Computed values

cubic ordered Ga0.25Al0.75P (P-43m), Ru_Ga, ordered alloy, at the chemical-potential limit that minimizes the defect formation energy, μ_Ru = -0.7 eV and μ_Ga = -0.37 eV referenced to the elements | r2SCAN with HSE06 band edges (remark: the defect may not keep this charge in a larger cell; an unsure finite-size correction; not checked against measurements) | formation energy at the VBM for charge state -3 9.96 eV
zincblende zinc selenide (F-43m), Er_Zn, growth conditions Δμ_Er = 0 eV and Δμ_Zn = 0 eV, measured from the elemental solids or gases | r2SCAN with HSE06 band edges (remark: the guest's 4f shell is frozen; not checked against measurements) | formation energy at the VBM for charge state +1 -3.03 eV | defect formation energy at mid-gap -1.81 eV
cubic ordered AlSb0.75As0.25 (P-43m), Si_Al, ordered alloy, at the chemical-potential limit that minimizes the defect formation energy, μ_Si = 0 eV and μ_Al = -0.48 eV referenced to the elements | r2SCAN+rVV10 with HSE06 band edges (remark: not checked against measurements) | formation energy at the VBM for charge state +1 0.00 eV | defect formation energy at mid-gap 0.71 eV
α-bismuth(III) selenide, Na_Bi, at the chemical-potential limit giving the lowest formation energy, Δμ(Na) = -2.33 eV, Δμ(Bi) = -1.09 eV (elemental references) | r2SCAN+rVV10 with HSE06 band edges + a hydrogenic model with r2SCAN's band mass (remark: not checked against measurements) | formation energy at the VBM for charge state 0 1.36 eV | formation energy at the VBM for charge state -1 1.36 eV
tetragonal zirconium silicate (I41/amd), Cr_Si, at the chemical-potential limit giving the lowest formation energy, Δμ(Cr) = -4.49 eV, Δμ(Si) = -7.11 eV (elemental references) | r2SCAN with HSE06 band edges (remark: not checked against measurements) | formation energy at the VBM for charge state +2 -3.16 eV | formation energy at the VBM for charge state +1 -1.45 eV | formation energy at the VBM for charge state 0 0.94 eV | formation energy at the VBM for charge state -1 5.15 eV | formation energy at the VBM for charge state -2 10.70 eV | defect formation energy at mid-gap 0.94 eV
rhombohedral BTO, Ru_Ti, at the chemical-potential limit giving the lowest formation energy, Δμ(Ru) = -1.97 eV, Δμ(Ti) = -8.74 eV (elemental references) | r2SCAN with HSE06 band edges (remark: not checked against measurements) | formation energy at the VBM for charge state -2 5.26 eV | defect formation energy at mid-gap -0.12 eV
rocksalt lead(II) sulfide, Si_Pb, at the chemical-potential limit giving the lowest formation energy, Δμ(Si) = 0 eV, Δμ(Pb) = -0.06 eV (elemental references) | r2SCAN+rVV10 with HSE06 band edges (remark: not checked against measurements) | formation energy at the VBM for charge state +2 0.03 eV | defect formation energy at mid-gap 0.83 eV
Pb2ZrTiO6 (R3m), Be on Ti's site, in the growth that favours it most, with chemical potentials relative to the elements of -4.85 eV for Be and -8.05 eV for Ti | r2SCAN with HSE06 band edges (remark: not checked against measurements) | formation energy at the VBM for charge state -2 4.71 eV | defect formation energy at mid-gap 0.83 eV
2H-MoSe2 (P63/mmc), Fe on Mo's site, in the growth that favours it most, with chemical potentials relative to the elements of -0.64 eV for Fe and -1.89 eV for Mo | r2SCAN+rVV10 with HSE06 band edges (remark: not checked against measurements) | formation energy at the VBM for charge state +2 1.57 eV | formation energy at the VBM for charge state +1 1.39 eV | formation energy at the VBM for charge state 0 1.69 eV | formation energy at the VBM for charge state -1 2.52 eV | formation energy at the VBM for charge state -2 3.66 eV | formation energy at the VBM for charge state -3 5.09 eV
alpha-beryllium oxide, Se_O, atoms exchanged with reservoirs of the pure elements | HSE06 (remark: not checked against measurements) | formation energy at the VBM for charge state -2 26.05 eV
tetragonal PTO (P4mm), Ir_Ti, at the chemical-potential limit giving the lowest formation energy, Δμ(Ir) = 0 eV, Δμ(Ti) = -7.22 eV (elemental references) | r2SCAN with HSE06 band edges (remark: not checked against measurements) | formation energy at the VBM for charge state +5 0.63 eV | formation energy at the VBM for charge state +4 0.22 eV | formation energy at the VBM for charge state +2 -0.17 eV | formation energy at the VBM for charge state +1 0.47 eV | formation energy at the VBM for charge state 0 1.56 eV | formation energy at the VBM for charge state -1 2.91 eV
orthorhombic silicon carbodiimide nitride (Aea2), vanadium at the silicon position, growth conditions Δμ_V = -2.71 eV and Δμ_Si = -2.98 eV, measured from the elemental solids or gases | r2SCAN with HSE06 band edges (remark: the host itself is unstable; the chemical potentials are unsure; an unsure finite-size correction; not checked against measurements) | formation energy at the VBM for charge state -3 16.30 eV
cubic zinc sulphide, Zr_Zn, at the chemical-potential limit giving the lowest formation energy, Δμ(Zr) = -1.83 eV, Δμ(Zn) = -0.07 eV (elemental references) | r2SCAN with HSE06 band edges (remark: not checked against measurements) | formation energy at the VBM for charge state +2 -1.61 eV | formation energy at the VBM for charge state +1 0.15 eV | formation energy at the VBM for charge state 0 2.80 eV | formation energy at the VBM for charge state -1 6.51 eV | formation energy at the VBM for charge state -2 10.35 eV | defect formation energy at mid-gap 1.77 eV
1T-HfS2 (P-3m1), Na on Hf's site, in the growth that favours it most, with chemical potentials relative to the elements of -2.39 eV for Na and -5.1 eV for Hf | r2SCAN+rVV10 with HSE06 band edges (remark: not checked against measurements) | formation energy at the VBM for charge state +1 3.40 eV | formation energy at the VBM for charge state -1 4.34 eV | formation energy at the VBM for charge state -3 5.08 eV | defect formation energy at mid-gap 2.30 eV
tetragonal ordered AlSb0.5As0.5 (P-4m2), N_i, atomically ordered alloy, growth limit most favourable to defect formation, nitrogen chemical potential of -2.87 eV measured from the element | r2SCAN+rVV10 with HSE06 band edges (remark: a lower state may be missing; not checked against measurements) | formation energy at the VBM for charge state +1 3.52 eV | formation energy at the VBM for charge state 0 3.87 eV | formation energy at the VBM for charge state -1 5.37 eV | formation energy at the VBM for charge state -2 5.73 eV | formation energy at the VBM for charge state -3 6.83 eV | defect formation energy at mid-gap 3.87 eV
rutile magnesium fluoride, vanadium at the magnesium position, at the chemical-potential limit giving the lowest formation energy, Δμ(V) = 0 eV, Δμ(Mg) = -2.34 eV (elemental references) | r2SCAN with HSE06 band edges (remark: not checked against measurements) | formation energy at the VBM for charge state +1 -5.01 eV | formation energy at the VBM for charge state 0 -0.05 eV | defect formation energy at mid-gap -0.28 eV